rev-vdW-DF2 run on β-phase Si₃N₄ (0001) surface with areal densities of 6.0 NH₂/nm² and 6.0 NH/nm², band of the skeletal bend at CH bonded to two C and Hf (the lower in wavenumber of 2 such; 2 modes per cell) at the reacting site after the step N-H* + HfCp(NMe2)3 → N-Hf(C5H5)(NMe2)2* + HNMe2, supercell cross-section 1.5 nm² (remark: such values missed their lab check in r2SCAN+rVV10; the product may have lower forms) finished: harmonic freq. (intensity-weighted avg.) = 608 cm^-1
r2SCAN+rVV10 run on (2×1) Si(001) with H termination everywhere else, band of the Si-H stretch of SiH bonded to Cl and two Si (one mode per cell) at the reacting site before the step Cl* + H* → HCl(g) (with both atoms from the first of two neighbouring top atoms that aren't dimerised (SiH-Cl and SiH-H); each site atom also has an outer H), supercell cross-section 2.4 nm² finished: vibrational frequency in the harmonic approximation = 2163 cm^-1, 0→1 transition wavenumber (Morse oscillator estimate) = 2082 cm^-1, harmonic frequency ω of the deuterated analog (D for H) = 1555 cm^-1
rev-vdW-DF2 run on surface-hydroxylated α-Al₂O₃(0001) with bridge-bonded OH at an areal density of 15.3 nm⁻², band of the O-H stretch of hydrogen-bonded OH bonded to two Al (the higher in wavenumber of 2 such; 2 modes per cell) at the reacting site after the step O-H* + O-MoF5* → (O)2MoF4* + HF (earlier: MoF6 binds at O-H and loses F as HF), supercell cross-section 1.4 nm² (remark: such values missed their lab check in r2SCAN+rVV10; the product may have lower forms) finished: harmonic freq. (intensity-weighted avg.) = 3506 cm^-1
PBEsol run on clean GaN(10-10), band of the O-H stretch of OH bonded to Ga (one mode per cell) at the reacting site after the step H2O(g) → OH* + H* (at two bonded surface atoms (bare Ga and bare N)), supercell cross-section 1.3 nm² (remark: the product may have lower forms) finished: vibrational frequency in the harmonic approximation = 3618 cm^-1
r2SCAN run on monoclinic hafnium oxide, C–Sn defect pair (C_O–Sn_Hf), charge +2, at a 3-fold site of O, C1 symmetry, local vibrational mode: the 2nd highest of 3 (remark: its lab check passed, but had no case like this) finished: vibrational frequency in the harmonic approximation = 938 cm^-1, harmonic vibrational wavenumber after ¹²C → ¹³C isotopic substitution of the defect's C = 915 cm^-1, harmonic wavenumber after ¹⁶O → ¹⁸O isotopic substitution of one oxygen atom 1.39 Å from the defect's carbon = 929 cm^-1
r2SCAN+rVV10 run on amorphous SiO₂ with 4.1 OH/nm², gain peak (mostly the O-H stretch of weakly hydrogen-bonded OH bonded to Si) in the infrared difference spectrum (after less before, reacting groups only, field normal to the surface, 20 cm-1 line width) of the step O-H* + SiMe3Cl → O-SiMe2Cl* + CH4, supercell cross-section 1.5 nm² (remark: such values missed their lab check in r2SCAN+rVV10; one small patch, and a learned potential made the glass; the product may have lower forms) finished: vibrational frequency in the harmonic approximation = 3583 cm^-1
RPBE at r2SCAN's lattice run on bixbyite indium oxide [Ia3̄], Al–C defect pair (Al_In–C_O), charge +2, C1 symmetry, local vibrational mode: the 2nd highest of 7, an asymmetric O-C-O stretch (remark: its lab check passed, but had no case like this; the structure may be metastable in r2SCAN) finished: vibrational frequency in the harmonic approximation = 1348 cm^-1
HSE06 at r2SCAN's lattice run on 4H-silicon carbide, interstitial H (Hᵢ), 4H polytype, charge +1, Cs symmetry, local vibrational mode: the 3rd highest of 3, mostly of atoms other than the defect's H, in a phonon gap (remark: its lab check passed, but had no case like this) finished: vibrational frequency in the harmonic approximation = 688 cm^-1